Computed values

r2SCAN meta-GGA predicts that In3VO4 (space group Imm2) (remark: doubtful) has an effective mass of electrons of 0.76 mₑ.
r2SCAN meta-GGA predicts that orthorhombic Ba2PtAu (space group Amm2, #38) (at 6 GPa) has a calculated band-gap energy of 0.00 eV.
Measurements on unstrained CdAs2 (tetragonal, I4122) find a band gap of 1.0 eV. DD-r²SCANH predicts that tetragonal CdAs2 (space group I4122, #98) (biaxial ε∥ = -1.5%, (110) plane) has a calculated band-gap energy of 1.06 eV.
HSE06 hybrid DFT predicts that rhombohedral Pb3Ge2S3Se2 (space group R3m, #160) (same cell size and shape as Pb3Sn2S3Se2) (remark: doubtful: the cells may differ in a second way, such as a distortion that only some of them made, so their differences needn't come from the stated change) has a calculated direct band gap of 1.119 eV.